Simulation summary

Calculations on Gd6O(CO3)6(OH)4 in P3 with DFT-HSE06 yield a computed Eg of 6.14 eV.